Simulation summary

Sc5Mg2Ni2Cu intermetallic (space group #127) was studied in DFT (r2SCAN), where its ρλ along the worst axis equals 27.1 ×10⁻¹⁶ Ω m².

Y6SnSb5 (yttrium tin antimonide) (space group #12) was studied in r²SCAN+rVV10, where its ρλ along the worst axis equals 41.5 ×10⁻¹⁶ Ω m².

Y2AuIn intermetallic (space group #123) was studied in DFT (r2SCAN), where its ρλ along the worst axis equals 16.8 ×10⁻¹⁶ Ω m².

SrNiRhSb2 (strontium nickel rhodium antimonide) (space group #129) was studied in DFT (r2SCAN), where its ρλ along the worst axis equals 31.9 ×10⁻¹⁶ Ω m².

PdPtAuB (palladium platinum gold boride) (space group #160) was studied in DFT (r2SCAN), where its ρλ along the worst axis equals 20.0 ×10⁻¹⁶ Ω m².

YRh4B (yttrium rhodium boride) (space group #191) was studied in DFT (r2SCAN), where its ρλ along the worst axis equals 13.6 ×10⁻¹⁶ Ω m².

Within DFT (r2SCAN), LiAc2Pt4Si3 (lithium actinium platinum silicide) (space group #115) is found to have a ρλ along the worst axis of 31.9 ×10⁻¹⁶ Ω m².

VW2Cr intermetallic (space group #123) was studied in DFT (r2SCAN), where its ρλ along the worst axis equals 9.24 ×10⁻¹⁶ Ω m².

Within DFT (r2SCAN), CaMg5Pt2 intermetallic (space group #71) is found to have a ρλ along the worst axis of 14.3 ×10⁻¹⁶ Ω m².

Within DFT (r2SCAN), Ti4AlC3 (space group P63/mmc) is found to have a ρλ along the worst axis of 65.8 ×10⁻¹⁶ Ω m².

Au5In intermetallic (space group #65) was studied in DFT (r2SCAN), where its ρλ along the worst axis equals 11.3 ×10⁻¹⁶ Ω m².

Rh2VO6 (rhodium vanadium oxide) (space group #150) was studied in DFT (r2SCAN), where its ρλ along the worst axis equals 67.0 ×10⁻¹⁶ Ω m² and its charge-current spin polarization Pj equals -100 %.

La3MgZn2 (space group P4/mmm) was studied in DFT (r2SCAN), where its ρλ along the worst axis equals 20.2 ×10⁻¹⁶ Ω m².

Y3RhAl3Sn2 (space group P-62m) was studied in DFT (r2SCAN), where its ρλ along the worst axis equals 34.4 ×10⁻¹⁶ Ω m².

Within DFT (r2SCAN), Y2AuGa intermetallic (space group #38) is found to have a ρλ along the worst axis of 50.7 ×10⁻¹⁶ Ω m².

Ni6AuZn2 intermetallic (space group #12) was studied in DFT (r2SCAN), where its ρλ along the worst axis equals 11.9 ×10⁻¹⁶ Ω m² and its charge-current spin polarization Pj equals 66 %.